Simulation summary

r2SCAN+rVV10 predicts that rock-salt HoS(100) deposited on fcc Cu(100) has a work of interfacial separation of 1.68 J/m², a shortest interatomic distance across the interface of 2.61 angstrom and a ΔΦ (HoS relative to Cu) of -2.05 eV.

r2SCAN+rVV10 predicts that CsCl-type TmTl(111) deposited on trigonal ThCu₂P₂(0001) (remark: this method failed a lab check: work of separation) has a work of interfacial separation of 1.79 J/m².

r2SCAN+rVV10 predicts that Pm-3m CsCl(110) on Pnma GeS(001) has a work of interfacial separation of 0.218 J/m², a shortest interatomic distance across the interface of 3.06 angstrom and an interface dipole of -0.759 eV.

r2SCAN+rVV10 gives cubic LaN(100) deposited on cubic SiGe(110) a work of interfacial separation of 1.35 J/m², a shortest interatomic distance across the interface of 1.71 angstrom and an interface dipole of -2.48 eV.

r2SCAN+rVV10 gives hexagonal Nb₃Te₄(10-10) deposited on tetragonal CuBSe₂(101) (remark: this method failed a lab check: work of separation) a work of interfacial separation of 0.976 J/m².

r2SCAN+rVV10 gives fcc Cu(100) deposited on monoclinic ScTaO₄(110) (remark: this method failed a lab check: work of separation) a work of interfacial separation of 0.904 J/m².

r2SCAN+rVV10 predicts that R3m BaTiO3(11-20) on I4/mmm Bi2O2Se(103) has a work of interfacial separation of 1.18 J/m², a shortest interatomic distance across the interface of 1.85 angstrom and an interface dipole of -0.143 eV.

r2SCAN+rVV10 gives tetragonal K₂HgO₂(001) deposited on tetragonal CuInS₂(110) a work of interfacial separation of 0.441 J/m², a shortest interatomic distance across the interface of 2.07 angstrom and an interface dipole of -2.51 eV.